DFT results

Ta4IrCu3 (Pmmm), +0.75% uniaxial strain along [010]
functional: HISS+SOC
theoretical E_gap: 0.0 eV

Sc6N (P-31m)
functional: r²SCAN
crystallographic density Dx: 3.123 g/cm3
nearest-neighbor distance averaged over all atoms: 2.230 angstrom
unit-cell parameter a: 5.718 angstrom
cell length c: 5.328 angstrom
average distance from the N site to its 6 nearest neighbors: 2.230 angstrom